Computed values

An O atom (bonded to 1 In and 2 Ga; 2.56 Å from the defect) at an O vacancy holding one H (charge -1; as H on metal; the missing O was bonded to 3 In; nearest metals In at 1.7 Å, In at 2.1 Å, In at 2.3 Å, Ga at 3.0 Å and Zn at 3.1 Å) in amorphous In-Ga-Zn-O (In:Ga:Zn = 4:2:3) was studied in DFT (r2SCAN) (remark: such values missed their lab check; a learned potential made the glass; it may ionize in a larger cell; metals trap two of the electrons, and in HSE06 such forms are almost never as stable as charge +1), where its NQCC C_Q for ¹⁷O equals 4.60 MHz and its EFG asymmetry parameter η equals 0.42. Within LAK on r2SCAN geometries, an O atom (bonded to 2 In and 2 Zn; 3.89 Å from the defect) at interstitial H (charge +1; as a hydroxyl; nearest metals Zn at 2.5 Å, Zn at 2.6 Å, Zn at 2.6 Å, Zn at 2.7 Å and Zn at 2.7 Å) in amorphous In-Zn oxide (In:Zn = 1:1) (remark: such values missed their lab check; a learned potential made the glass; the structure isn't a minimum in HSE06; includes a lasting rearrangement of the glass) is found to have a NQCC C_Q for ¹⁷O of 1.65 MHz.